Simulation summary

According to HSE06, PdNd₂O₄ (No. 64) (remark: 4f levels left out) has a calculated lowest direct bandgap of 1.62 eV and a calculated energy gap including spin-orbit interaction of 1.52 eV.
At the r²SCAN level, La2CuNbO6 (P21/c) shows a density of 6.44 g/cc, an energy relative to the most stable decomposition products of 94 meV atom⁻¹ and a cohesive energy of 6.50 eV/atom.